YLaO₃ (P3m1, no. 156), point defect Ti_Y, under -1.2% of biaxial strain in the (0001) plane, 16.7% Ti by DFT-PBE => lattice parameter along the a axis 3.766 Å, c 6.127 Å, average of the 4 shortest interatomic distances from the doping site 1.928 Å, volumetric strain based on volume per atom -0.021 %
NiCu6 (C2/m) by MEAM (force field) => cell volume per atom 12 Å^3/atom